Relaxed structures from a DFT study of a Si vacancy near the interface of nitrided SiO2 on the polar faces of 4H-SiC

They can include metastable forms and reference structures, such as a clean host or a free molecule. Learned potentials proposed many of the starting structures, and made any amorphous part.

A periodic cell (C83H3N13O62Si121, charge -2), relaxed in HSE06:
282
Lattice="11.0972 0 0 -0.4268 11.089 0 -0.4669 -0.38 26.8402" pbc="T T T"
C 7.973 0.723 0.571
C 2.011 2.085 0.75
C 3.265 7.314 0.724
C 0.183 7.966 0.711
C 10.111 2.962 0.839
C 6.312 6.545 0.775
C 1.189 5.082 0.904
N 8.35 8.812 0.912
N 5.379 9.592 0.9
N 10.524 10.996 0.93
N 4.982 1.405 0.96
N 7.075 3.635 0.999
N 4.168 4.309 1.006
N 9.226 5.849 1.034
N 2.424 10.276 0.975
Si 5.001 7.882 1.329
Si 10.022 9.313 1.334
Si 7.079 10.03 1.297
Si 1.555 0.35 1.417
Si 9.714 1.157 1.36
Si 6.658 1.93 1.39
Si 3.737 2.615 1.423
Si 8.022 7.103 1.437
Si 1.968 8.576 1.371
Si 4.112 10.787 1.414
Si 0.745 3.356 1.48
Si 8.754 4.163 1.478
Si 5.818 4.802 1.472
Si 2.92 5.537 1.475
Si -0.186 6.272 1.513
C 4.965 7.802 3.226
C 10.101 9.266 3.228
C 7.102 10.059 3.208
C 1.552 0.41 3.291
C 9.664 1.163 3.251
C 6.686 1.883 3.264
C 3.684 2.619 3.301
C 0.723 3.358 3.336
C 8.81 4.116 3.333
C 5.828 4.857 3.322
C 2.853 5.585 3.333
C 7.95 7.086 3.296
C 1.966 8.524 3.252
C 4.113 10.764 3.284
C -0.147 6.311 3.353
Si 6.247 0.17 3.913
Si 8.379 2.378 3.924
Si 5.399 3.117 3.941
Si 7.526 5.358 3.947
Si 4.556 6.09 3.937
Si 1.566 6.817 3.944
Si 9.66 7.57 3.93
Si 6.67 8.328 3.887
Si 3.68 9.037 3.901
Si 0.696 9.768 3.916
Si 8.813 10.514 3.875
Si 3.258 0.9 3.957
Si 0.283 1.636 3.957
Si 2.423 3.848 3.986
Si 10.529 4.58 3.981
C 6.245 0.166 5.8
C 3.26 0.905 5.829
C 0.279 1.643 5.841
C 8.379 2.378 5.8
C 5.399 3.122 5.803
C 7.518 5.362 5.809
C 4.551 6.095 5.807
C 1.56 6.825 5.816
C 9.65 7.576 5.798
C 6.662 8.316 5.78
C 3.682 9.036 5.793
C 0.698 9.77 5.786
C 8.805 10.509 5.764
C 2.412 3.857 5.862
C 10.531 4.588 5.856
Si 9.664 1.136 6.412
Si 6.666 1.891 6.443
Si 8.789 4.119 6.409
Si 5.812 4.846 6.444
Si 2.849 5.59 6.437
Si -0.163 6.348 6.413
Si 7.944 7.085 6.425
Si 4.961 7.816 6.434
Si 10.095 9.298 6.432
Si 7.098 10.031 6.421
Si 4.103 10.768 6.449
Si 1.563 0.41 6.521
Si 3.687 2.62 6.536
Si 1.975 8.554 6.45
Si 0.728 3.344 6.563
C 1.533 0.322 8.311
C 9.65 1.128 8.271
C 6.679 1.871 8.323
C 3.778 2.662 8.327
C 8.715 4.143 8.262
C 5.796 4.881 8.321
C 2.852 5.603 8.296
C -0.191 6.421 8.27
C 7.94 7.085 8.309
C 4.967 7.813 8.319
C 1.996 8.54 8.339
C 10.06 9.31 8.315
C 7.093 10.019 8.308
C 4.11 10.757 8.333
C 0.559 3.51 8.432
Si 9.948 2.883 8.812
Si 1.112 5.241 8.839
Si -0.091 -0.05 8.924
Si 7.957 0.653 8.925
Si 4.912 1.428 8.938
Si 7.045 3.62 8.913
Si 4.09 4.302 8.94
Si 9.227 5.846 8.897
Si 6.241 6.575 8.936
Si 3.263 7.309 8.95
Si 0.262 8.107 8.93
Si 8.384 8.803 8.931
Si 5.382 9.534 8.946
Si 2.366 10.319 8.951
Si 0.76 3.301 10.345
C 10.054 2.833 10.659
C 1.159 5.128 10.7
C -0.124 -0.093 10.847
C 7.967 0.639 10.825
C 7.11 3.603 10.807
C 9.262 5.81 10.793
C 6.267 6.555 10.837
C 0.273 8.042 10.84
C 8.403 8.786 10.83
C 4.945 1.384 10.854
C 4.136 4.344 10.869
C 3.27 7.29 10.861
C 5.399 9.498 10.853
C 2.402 10.272 10.887
Si 8.853 4.057 11.347
Si 9.704 1.15 11.394
Si 6.675 1.879 11.422
C 1.826 2.275 11.367
Si -0.114 6.285 11.403
Si 7.987 7.049 11.406
Si 7.111 10.005 11.441
Si 1.554 0.406 11.549
Si 3.686 2.633 11.508
Si 5.855 4.825 11.46
Si 2.832 5.544 11.453
Si 4.979 7.759 11.479
Si 1.976 8.518 11.473
Si 10.113 9.288 11.458
Si 4.122 10.742 11.463
C 1.098 2.977 12.595
C 8.969 4.005 13.247
C 9.767 1.138 13.298
C 6.732 1.865 13.302
C -0.08 6.188 13.342
C 8.028 7.029 13.277
C 7.135 9.987 13.336
C 3.788 2.585 13.433
C 5.955 4.807 13.387
C 2.856 5.466 13.398
C 4.991 7.697 13.411
C 1.985 8.441 13.375
C 10.137 9.269 13.383
C 4.163 10.686 13.369
Si -0.253 4.272 13.535
C 1.628 0.33 13.562
Si 0.423 1.751 13.816
Si 2.303 3.676 13.815
Si 6.288 0.142 13.933
Si 8.467 2.33 13.871
Si 7.732 5.29 13.867
Si 9.714 7.521 13.91
Si 6.728 8.235 13.948
Si 3.704 8.951 13.922
Si 8.836 10.526 13.92
Si 3.374 0.856 14.034
Si 5.495 3.103 14.001
Si 4.585 5.929 14.028
Si 1.593 6.675 14.041
Si 0.741 9.685 14.079
C 0.722 3.316 14.916
H 6.757 8.222 15.431
O 8.451 2.189 15.522
O 8.026 5.368 15.49
N 9.57 7.686 15.64
O 3.504 8.891 15.552
O 8.596 10.73 15.563
N 6.352 0.403 15.685
O 3.69 0.947 15.665
O 4.566 5.64 15.679
N 5.454 3.086 15.774
N 1.639 6.733 15.844
N 0.755 9.365 15.831
H 0.527 3.438 15.973
Si 7.976 0.762 16.152
Si 5.114 1.453 16.293
Si 2.146 8.373 16.263
Si 9.046 6.231 16.389
Si 5.041 4.473 16.717
O 10.404 5.361 16.722
Si -0.595 8.699 16.685
Si 0.64 6.203 17.172
O 7.975 0.89 17.739
O 6.127 5.173 17.714
O 8.267 6.699 17.703
O 0.043 7.617 17.731
O 3.946 3.906 17.825
O 2.596 8.357 17.8
O 9.787 9.616 17.824
O 4.959 1.504 17.918
Si 6.916 6.341 18.487
O 1.183 5.621 18.621
Si 4.016 2.56 18.732
O 6.031 7.69 18.656
O 0.299 0.602 18.784
O 2.535 1.941 18.912
Si 7.653 0.385 19.224
Si 10.026 10.429 19.19
Si 2.492 8.817 19.321
O 6.053 10.346 19.266
O 2.089 10.381 19.35
Si 1.738 0.701 19.522
O 9.017 -0.27 19.749
Si 5.572 8.845 19.692
O 7.46 5.828 19.916
O 3.982 8.758 19.933
Si 0.697 6.362 20.019
O 7.433 1.714 20.115
O 10.156 6.204 20.125
O 1.46 7.816 20.084
O 4.588 2.772 20.224
O -0.373 9.808 20.558
Si 8.813 5.511 20.741
O 8.92 3.881 20.834
O 1.428 0.858 21.119
O 6.239 8.486 21.11
Si 7.91 2.701 21.314
O 1.182 5.667 21.408
Si 5.113 2.609 21.738
Si 0.209 10.696 21.811
O 6.534 3.383 21.854
O 5.442 1.079 22.171
O 8.563 6.096 22.218
O 7.626 10.429 22.155
O 8.626 1.849 22.491
Si 6.624 9.217 22.479
O 10.527 0.097 22.742
O 3.992 3.122 22.763
O 1.252 9.952 22.802
Si 8.97 0.35 23.006
Si 1.278 5.784 23.013
O 5.338 9.82 23.239
O 7.35 8.152 23.401
Si 5.295 0.238 23.547
O 1.841 4.375 23.529
Si 7.731 6.6 23.487
O 2.31 6.933 23.47
O 6.393 5.714 23.689
O -0.106 6.106 23.767
O 3.735 0.216 23.876
Si 3.185 3.669 24.046
Si 2.026 10.385 24.169
O 8.623 0.03 24.567
O 4.562 7.332 24.649
O 6.153 0.861 24.785
O 4.194 4.697 24.773
Si 5.279 5.889 24.84
O 8.637 6.552 24.799
Si 2.971 7.539 24.807
O 2.54 9.072 24.926
O 1.509 0.171 25.128
O 2.639 2.553 25.076
Si 10.114 6.058 25.133
O -0.056 2.191 25.246
O 8.277 2.366 25.368
Si 7.608 0.869 25.544
O 9.952 4.481 25.492
Si 1.419 1.681 25.722
Si 9.726 2.924 25.871
O 2.546 6.735 26.149
O 6.078 5.923 26.227
O -0.315 7.156 26.152
H 0.764 4.702 26.656

A periodic cell (C83H3N13O62Si121, charge -2, net moment 2 μB), relaxed in HSE06:
282
Lattice="11.0972 0 0 -0.4268 11.089 0 -0.4669 -0.38 26.8402" pbc="T T T"
C 7.985 0.71 0.567
C 2.026 2.072 0.737
C 3.282 7.301 0.717
C 0.199 7.955 0.701
C 10.124 2.949 0.826
C 6.327 6.53 0.773
C 1.206 5.069 0.889
N 8.367 8.797 0.911
N 5.398 9.575 0.895
N 10.539 10.982 0.922
N 4.999 1.388 0.952
N 7.087 3.619 0.989
N 4.185 4.295 0.997
N 9.241 5.835 1.025
N 2.443 10.26 0.966
Si 9.728 1.143 1.349
Si 5.019 7.866 1.326
Si 10.04 9.299 1.331
Si 7.097 10.015 1.293
Si 1.571 0.335 1.401
Si 6.674 1.914 1.384
Si 3.754 2.6 1.406
Si 8.039 7.087 1.434
Si 1.985 8.561 1.365
Si 4.132 10.769 1.404
Si 0.759 3.344 1.464
Si 8.766 4.148 1.465
Si 5.834 4.787 1.467
Si 2.936 5.525 1.462
Si -0.169 6.261 1.498
C 9.68 1.147 3.238
C 4.985 7.784 3.224
C 1.985 8.508 3.248
C 10.12 9.252 3.227
C 7.123 10.042 3.206
C 1.571 0.393 3.275
C 6.705 1.867 3.261
C 3.703 2.602 3.285
C 0.738 3.346 3.316
C 8.821 4.1 3.316
C 5.847 4.84 3.32
C 2.873 5.574 3.318
C -0.128 6.303 3.335
C 7.97 7.069 3.296
C 4.134 10.744 3.275
Si 6.269 0.152 3.907
Si 3.278 0.88 3.931
Si 0.298 1.621 3.935
Si 8.401 2.365 3.919
Si 5.418 3.1 3.928
Si 7.547 5.34 3.947
Si 4.573 6.072 3.934
Si 1.582 6.799 3.938
Si 9.682 7.553 3.931
Si 6.692 8.31 3.887
Si 3.7 9.017 3.895
Si 0.716 9.753 3.908
Si 8.834 10.5 3.875
Si 2.44 3.838 3.957
Si 10.537 4.575 3.953
C 6.27 0.147 5.795
C 3.286 0.88 5.806
C 0.301 1.625 5.81
C 8.405 2.363 5.797
C 5.422 3.101 5.8
C 2.434 3.841 5.824
C 10.535 4.587 5.804
C 7.542 5.339 5.814
C 4.569 6.073 5.807
C 1.579 6.802 5.813
C 9.677 7.557 5.803
C 6.686 8.296 5.783
C 3.704 9.014 5.789
C 0.723 9.753 5.786
C 8.831 10.495 5.766
Si 9.695 1.127 6.417
Si 6.699 1.871 6.436
Si 8.826 4.101 6.423
Si 5.837 4.83 6.441
Si 2.863 5.565 6.438
Si -0.142 6.316 6.428
Si 7.971 7.062 6.431
Si 4.985 7.792 6.433
Si 1.996 8.527 6.447
Si 10.118 9.279 6.434
Si 7.126 10.012 6.421
Si 4.133 10.74 6.436
Si 1.585 0.403 6.478
Si 3.699 2.6 6.454
Si 0.727 3.35 6.514
C 1.585 0.273 8.291
C 9.693 1.124 8.279
C 6.711 1.858 8.316
C 3.876 2.635 8.274
C 0.619 3.469 8.304
C 8.775 4.109 8.283
C 5.824 4.838 8.321
C 2.862 5.569 8.301
C -0.152 6.37 8.291
C 7.969 7.06 8.316
C 4.989 7.782 8.318
C 2.016 8.508 8.334
C 10.105 9.291 8.318
C 7.126 10.003 8.308
C 4.146 10.72 8.321
Si 10.101 2.881 8.84
Si -0.078 -0.059 8.937
Si 8.003 0.641 8.93
Si 7.106 3.601 8.928
Si 1.123 5.1 8.864
Si 9.262 5.816 8.917
Si 6.266 6.551 8.942
Si 0.286 8.057 8.944
Si 8.415 8.784 8.936
Si 5.42 9.498 8.947
Si 4.985 1.355 8.95
Si 4.108 4.322 8.957
Si 3.278 7.273 8.954
Si 2.421 10.261 8.96
C 10.073 2.832 10.693
C 1.168 5.121 10.73
C -0.103 -0.1 10.846
C 7.999 0.628 10.828
C 5.018 1.346 10.841
C 2.087 2.02 10.835
C 7.134 3.594 10.825
C 9.273 5.802 10.823
C 6.279 6.541 10.839
C 8.419 8.777 10.833
C 5.423 9.476 10.85
C 4.148 4.323 10.862
C 3.288 7.262 10.863
C 0.283 8.023 10.858
C 2.441 10.202 10.874
Si 0.773 3.294 10.969
Si 9.722 1.147 11.411
Si 6.713 1.866 11.428
Si 3.721 2.576 11.435
Si 8.873 4.056 11.404
Si 7.997 7.044 11.421
Si 7.128 9.998 11.443
Si 1.611 0.376 11.475
Si 5.863 4.815 11.465
Si 2.84 5.531 11.467
Si -0.111 6.272 11.456
Si 4.989 7.745 11.483
Si 1.992 8.485 11.478
Si 10.126 9.285 11.463
Si 4.146 10.716 11.457
C 0.768 3.298 12.751
C 9.738 1.165 13.316
C 6.7 1.878 13.306
C 8.914 4.043 13.328
C 8.008 7.051 13.293
C 7.12 10.004 13.336
C 3.715 2.603 13.368
C 5.917 4.825 13.389
C 2.832 5.492 13.412
C -0.12 6.242 13.418
C 4.977 7.712 13.412
C 1.974 8.469 13.377
C 10.12 9.303 13.385
C 4.147 10.701 13.356
C 1.602 0.394 13.499
Si 0.38 1.832 13.82
Si 2.22 3.717 13.811
Si -0.348 4.36 13.799
Si 6.266 0.156 13.93
Si 8.427 2.354 13.9
Si 7.679 5.32 13.9
Si 9.69 7.569 13.934
Si 3.691 8.972 13.921
Si 8.817 10.553 13.927
Si 3.341 0.883 13.993
Si 5.434 3.119 13.974
Si 4.557 5.95 14.035
Si 6.709 8.257 13.954
Si 1.571 6.713 14.061
Si 0.726 9.736 14.058
C 0.739 3.3 15.089
H 6.728 8.251 15.437
O 8.406 2.194 15.549
O 7.969 5.436 15.523
O 3.653 0.966 15.626
O 3.496 8.92 15.551
O 8.564 10.739 15.57
N 6.315 0.41 15.683
O 4.555 5.668 15.688
N 9.526 7.753 15.66
N 5.394 3.1 15.75
N 0.743 9.411 15.816
N 1.631 6.776 15.857
Si 7.937 0.761 16.163
H 0.707 3.285 16.176
Si 5.07 1.463 16.272
Si 2.133 8.418 16.265
Si 9.003 6.299 16.409
Si 5.019 4.487 16.713
O 10.365 5.423 16.715
Si -0.606 8.753 16.684
Si 0.614 6.245 17.167
O 6.119 5.172 17.711
O 8.235 6.751 17.734
O 0.031 7.666 17.727
O 7.934 0.875 17.75
O 3.933 3.926 17.833
O 2.581 8.418 17.803
O 9.789 9.672 17.826
O 4.915 1.511 17.898
Si 6.887 6.343 18.501
O 1.158 5.651 18.61
Si 4.003 2.576 18.732
O 5.98 7.675 18.685
O 0.279 0.65 18.82
O 2.518 1.977 18.941
Si 7.63 0.38 19.239
Si 10.015 10.464 19.204
Si 2.467 8.849 19.331
O 6.034 10.339 19.292
O 2.068 10.415 19.372
Si 1.722 0.736 19.55
Si 5.54 8.842 19.716
O 9 -0.261 19.763
O 7.442 5.815 19.921
Si 0.68 6.38 20.014
O 3.95 8.776 19.958
O 7.416 1.716 20.121
O 10.14 6.211 20.123
O 1.435 7.838 20.081
O 4.604 2.771 20.216
O -0.38 9.83 20.564
Si 8.801 5.51 20.74
O 8.917 3.88 20.838
O 1.419 0.88 21.15
O 6.212 8.476 21.131
Si 7.908 2.699 21.317
O 1.178 5.679 21.396
Si 5.117 2.607 21.733
Si 0.206 10.703 21.822
O 6.536 3.382 21.865
O 5.444 1.077 22.172
O 8.561 6.097 22.217
O 7.624 10.415 22.158
O 8.626 1.838 22.488
Si 6.616 9.21 22.493
O 10.524 0.086 22.762
O 3.989 3.119 22.751
O 1.256 9.948 22.798
Si 8.966 0.34 23.006
Si 1.28 5.786 23.001
O 5.34 9.822 23.259
O 7.344 8.144 23.414
O 1.842 4.374 23.514
Si 7.731 6.593 23.49
O 2.316 6.93 23.463
Si 5.296 0.243 23.552
O 6.398 5.7 23.689
O -0.103 6.106 23.757
O 3.735 0.219 23.875
Si 3.183 3.666 24.033
Si 2.033 10.379 24.163
O 8.615 0.02 24.566
O 4.572 7.322 24.645
O 6.151 0.871 24.79
O 4.193 4.69 24.766
Si 5.283 5.877 24.837
O 8.641 6.542 24.8
Si 2.981 7.534 24.799
O 2.555 9.067 24.918
O 1.513 0.159 25.125
O 2.639 2.549 25.063
Si 10.122 6.052 25.124
O -0.049 2.18 25.235
O 8.283 2.361 25.362
Si 7.608 0.866 25.542
O 9.965 4.473 25.483
Si 1.425 1.671 25.71
Si 9.735 2.916 25.86
O 2.556 6.731 26.143
O -0.302 7.15 26.14
O 6.083 5.906 26.224
H 0.782 4.692 26.641

A periodic cell (C83H3N13O62Si121, charge -3, net moment 1 μB), relaxed in HSE06:
282
Lattice="11.0972 0 0 -0.4268 11.089 0 -0.4669 -0.38 26.8402" pbc="T T T"
C 7.987 0.708 0.569
C 2.028 2.07 0.742
C 3.284 7.299 0.721
C 0.201 7.953 0.706
C 10.126 2.947 0.831
C 6.327 6.529 0.777
C 1.207 5.067 0.892
N 8.367 8.794 0.909
N 5.398 9.573 0.897
N 10.542 10.979 0.922
N 5 1.386 0.952
N 7.089 3.617 0.988
N 4.187 4.293 0.997
N 9.242 5.834 1.023
N 2.444 10.258 0.966
Si 5.019 7.864 1.337
Si 10.04 9.297 1.337
Si 7.097 10.011 1.301
Si 1.574 0.332 1.413
Si 9.731 1.14 1.358
Si 6.674 1.913 1.392
Si 3.757 2.598 1.419
Si 8.04 7.085 1.44
Si 1.988 8.559 1.372
Si 4.132 10.768 1.415
Si 0.762 3.342 1.475
Si 8.767 4.147 1.473
Si 5.835 4.785 1.473
Si 2.938 5.521 1.471
Si -0.167 6.259 1.506
C 9.682 1.144 3.241
C 4.985 7.783 3.228
C 1.987 8.504 3.248
C 10.119 9.249 3.227
C 7.123 10.04 3.208
C 1.573 0.39 3.28
C 6.707 1.864 3.262
C 3.705 2.6 3.291
C 0.741 3.342 3.322
C 8.823 4.098 3.319
C 5.848 4.84 3.32
C 2.874 5.57 3.322
C -0.127 6.299 3.338
C 7.971 7.066 3.297
C 4.134 10.744 3.281
Si 6.269 0.152 3.916
Si 0.301 1.617 3.949
Si 8.401 2.362 3.926
Si 5.42 3.098 3.941
Si 4.574 6.069 3.942
Si 1.584 6.796 3.945
Si 9.683 7.55 3.937
Si 6.692 8.307 3.894
Si 3.7 9.018 3.904
Si 0.717 9.748 3.916
Si 8.834 10.498 3.881
Si 3.278 0.882 3.954
Si 2.445 3.832 3.977
Si 10.541 4.571 3.964
Si 7.547 5.337 3.954
C 6.27 0.147 5.798
C 3.283 0.884 5.821
C 0.3 1.62 5.816
C 8.406 2.36 5.798
C 5.424 3.101 5.798
C 2.438 3.837 5.837
C 10.539 4.581 5.812
C 7.544 5.338 5.815
C 4.571 6.072 5.81
C 1.58 6.8 5.814
C 9.676 7.553 5.804
C 6.686 8.294 5.785
C 3.703 9.013 5.792
C 0.721 9.747 5.78
C 8.83 10.492 5.768
Si 9.697 1.125 6.423
Si 6.697 1.875 6.445
Si 8.827 4.098 6.427
Si 2.863 5.559 6.447
Si -0.14 6.313 6.431
Si 7.971 7.06 6.435
Si 4.983 7.791 6.438
Si 10.119 9.275 6.439
Si 7.124 10.013 6.426
Si 4.126 10.747 6.446
Si 1.583 0.395 6.514
Si 3.705 2.603 6.529
Si 0.736 3.339 6.531
Si 5.838 4.824 6.45
Si 1.993 8.527 6.452
C 1.559 0.265 8.297
C 9.692 1.116 8.281
C 6.721 1.852 8.321
C 3.837 2.64 8.312
C 0.605 3.47 8.321
C 8.771 4.107 8.284
C 5.833 4.856 8.325
C 2.869 5.564 8.303
C -0.151 6.368 8.293
C 7.969 7.06 8.318
C 4.988 7.787 8.32
C 2.018 8.501 8.336
C 10.088 9.278 8.319
C 7.121 10.001 8.31
C 4.138 10.732 8.324
Si 10.092 2.875 8.839
Si -0.069 -0.072 8.92
Si 8.002 0.642 8.924
Si 4.959 1.402 8.927
Si 7.097 3.601 8.921
Si 4.117 4.283 8.933
Si 1.13 5.098 8.862
Si 9.262 5.813 8.913
Si 6.267 6.553 8.938
Si 3.278 7.268 8.948
Si 0.285 8.058 8.937
Si 8.409 8.78 8.933
Si 5.408 9.51 8.941
Si 2.396 10.276 8.941
C 10.066 2.831 10.694
C 1.169 5.126 10.73
C -0.109 -0.103 10.842
C 7.996 0.627 10.828
C 5.017 1.351 10.837
C 7.131 3.597 10.824
C 9.271 5.802 10.823
C 6.279 6.546 10.84
C 8.415 8.777 10.834
C 5.419 9.48 10.848
C 2.08 2.03 10.873
Si 0.767 3.3 10.95
C 4.153 4.329 10.86
C 3.287 7.265 10.862
C 0.281 8.025 10.857
C 2.437 10.205 10.87
Si 9.719 1.144 11.402
Si 6.707 1.866 11.418
Si 3.729 2.586 11.42
Si 8.867 4.056 11.398
Si -0.111 6.275 11.448
Si 7.995 7.045 11.417
Si 7.124 10 11.436
Si 4.141 10.725 11.443
Si 1.603 0.37 11.463
Si 5.86 4.818 11.457
Si 2.845 5.531 11.455
Si 4.988 7.749 11.475
Si 1.992 8.489 11.469
Si 10.122 9.286 11.456
C 0.765 3.3 12.742
C 9.736 1.166 13.315
C 6.699 1.88 13.304
C 8.912 4.045 13.327
C 8.007 7.052 13.294
C 7.118 10.005 13.335
C 3.714 2.606 13.366
C 5.917 4.827 13.389
C 2.831 5.494 13.41
C -0.122 6.243 13.417
C 4.975 7.715 13.411
C 1.972 8.471 13.376
C 10.117 9.303 13.385
C 4.144 10.704 13.352
C 1.599 0.396 13.498
Si 0.378 1.835 13.811
Si 2.218 3.718 13.801
Si -0.35 4.361 13.791
Si 6.262 0.157 13.921
Si 8.425 2.355 13.894
Si 7.677 5.321 13.896
Si 9.689 7.569 13.929
Si 6.707 8.259 13.949
Si 3.69 8.976 13.914
Si 8.815 10.554 13.921
Si 3.339 0.886 13.984
Si 5.432 3.121 13.966
Si 4.556 5.952 14.029
Si 1.571 6.713 14.051
Si 0.724 9.739 14.052
C 0.737 3.304 15.082
H 6.728 8.252 15.433
O 8.404 2.196 15.547
O 7.966 5.436 15.524
O 3.496 8.922 15.549
O 3.65 0.967 15.625
O 8.562 10.738 15.57
N 6.312 0.41 15.681
N 5.393 3.1 15.75
O 4.554 5.672 15.689
N 9.528 7.75 15.661
N 0.742 9.413 15.818
N 1.628 6.777 15.857
Si 7.934 0.761 16.153
H 0.706 3.29 16.169
Si 5.067 1.464 16.264
Si 2.132 8.419 16.255
Si 9.002 6.298 16.404
Si 5.017 4.487 16.705
O 10.362 5.422 16.725
Si -0.605 8.751 16.68
Si 0.613 6.247 17.163
O 7.935 0.875 17.745
O 6.114 5.17 17.714
O 8.233 6.75 17.734
O 0.03 7.666 17.731
O 3.933 3.927 17.834
O 2.579 8.42 17.799
O 9.788 9.669 17.827
O 4.912 1.509 17.894
Si 6.886 6.341 18.496
O 1.157 5.652 18.611
Si 4.003 2.575 18.725
O 5.978 7.675 18.686
O 0.276 0.652 18.82
O 2.516 1.978 18.94
Si 7.63 0.381 19.23
Si 10.013 10.463 19.201
Si 2.465 8.85 19.324
O 6.034 10.34 19.291
O 2.066 10.416 19.373
Si 1.72 0.738 19.547
Si 5.538 8.843 19.712
O 8.998 -0.26 19.761
O 7.439 5.817 19.921
Si 0.678 6.384 20.011
O 3.948 8.778 19.954
O 7.415 1.716 20.116
O 10.137 6.213 20.124
O 1.435 7.841 20.082
O 4.601 2.765 20.213
O -0.382 9.832 20.564
Si 8.798 5.511 20.738
O 8.914 3.879 20.834
O 1.416 0.883 21.148
O 6.208 8.479 21.13
Si 7.905 2.698 21.313
O 1.173 5.684 21.395
Si 5.115 2.603 21.73
Si 0.205 10.706 21.822
O 6.533 3.381 21.859
O 5.448 1.076 22.171
O 8.559 6.093 22.216
O 7.626 10.412 22.156
O 8.623 1.837 22.483
Si 6.617 9.209 22.492
O 3.986 3.115 22.748
O 10.522 0.09 22.761
O 1.255 9.952 22.797
Si 8.963 0.34 23.008
Si 1.276 5.786 23.002
O 5.342 9.823 23.259
O 7.345 8.14 23.408
O 1.843 4.373 23.505
Si 7.733 6.589 23.492
O 2.308 6.932 23.464
Si 5.299 0.244 23.554
O 6.4 5.697 23.689
O -0.108 6.099 23.758
O 3.736 0.22 23.869
Si 3.182 3.664 24.032
Si 2.034 10.381 24.163
O 8.61 0.017 24.564
O 4.57 7.319 24.622
O 6.154 0.872 24.789
O 4.194 4.688 24.758
Si 5.282 5.877 24.837
O 8.644 6.543 24.799
Si 2.981 7.533 24.799
O 2.558 9.068 24.91
O 1.514 0.162 25.122
O 2.636 2.547 25.058
Si 10.122 6.047 25.132
O -0.047 2.179 25.236
O 8.289 2.355 25.361
O 9.963 4.468 25.479
Si 7.61 0.863 25.552
Si 1.426 1.67 25.721
Si 9.738 2.912 25.87
O 2.567 6.731 26.142
O -0.3 7.147 26.141
O 6.076 5.916 26.223
H 0.784 4.687 26.644
